Q: What does r²SCAN give for Ga2In3AsSb4 in R3m, #160 (uniaxial [0001] strain of -2.25%)?
A: The mean atomic volume is 30.9 Å³ per atom.

Q: What does AM05 give for InCdYO4 in R3m, #160?
A: The mean atomic volume is 15.3 Å³ per atom.

Q: What does r2SCAN+SOC give for MgRhZnGa in F-43m?
A: The mean atomic volume is 14.6 Å³ per atom.

Task: estimate the HSE06 result for ordered Sn1.5Si1.5Pb in Amm2, #38 (external pressure of 2 GPa).
Answer: mean atomic volume 29.1 Å³ per atom